First-principles data

Calculations on the Ge_Ni defect 0.3 Å beneath the Ni/Si-terminated (111) surface of NiSi (b < a < c setting) with RPBE on rescaled rev-vdW-DF2 geometries (remark: the same calculation in rev-vdW-DF2 missed its lab check on pure metals) yield a substitution energy ΔE_sub (Ge source: solid Ge, Ni sink: bulk ferromagnetic Ni) of 1.08 eV and a segregation energy ΔE_seg referenced to a like site 4.0 Å beneath the surface (negative values favour this site) of -1.79 eV.
Calculations on the tetragonal MoSi2(110) surface (Mo/Si-terminated) containing one W-on-Si point defect at a depth of 4.5 Å with r2SCAN+rVV10 on rescaled rev-vdW-DF2 geometries (remark: the same calculation in rev-vdW-DF2 missed its lab check on pure metals) yield a substitutional formation energy E_form (W supplied by solid tungsten, Si removed to solid silicon) of 3.50 eV.